Simulation summary

Compound, Space group, System, Method, Remark, Result
Ca3FeN3, "P63/m, #176", "+1% biaxial strain in the (0001) plane, other dimensions held", AM05, -, DOS within ~0.4 eV of E_F 0.328 states/eV per atom; highest spin magnetic moment among all atomic sites 1.737 μB
W2Re2S5Se3, P3m1, -, PW91, -, DOS within ~0.4 eV of E_F 0.373 states/eV per atom
Sn5SSe5Te4, P3m1, on the lattice of Pt5SSe5Te4, PBE, "doubtful: the average over energy may be far from the value at the Fermi level itself, and can even change the other way", DOS within ~0.4 eV of E_F 0.347 states/eV per atom
V6CN5, P2/m, +2% biaxial strain in the (001) plane, LDA, -, DOS within ~0.4 eV of E_F 0.831 states/eV per atom
Ta2NbN3, "Imm2, #44", +1.2% uniaxial strain along [001], PBEsol, -, DOS within ~0.4 eV of E_F 0.083 states/eV per atom; E(ε) − E(0) 2.620 meV per atom; uniaxial normal stress (compression negative) 6.630 GPa
SbB2N3, "P3m1, #156", -, WC, -, DOS within ~0.4 eV of E_F 0.104 states/eV per atom
InGaBSb3, "Cm, #8", -1% uniaxial strain along [010], PBE, -, DOS within ~0.4 eV of E_F 0.124 states/eV per atom; E(ε) − E(0) 0.697 meV per atom; uniaxial normal stress (compression negative) -0.760 GPa
FeZnPBr, Pm, -, r2SCAN, -, DOS within ~0.4 eV of E_F 0.401 states/eV per atom; highest spin magnetic moment among all atomic sites 3.050 μB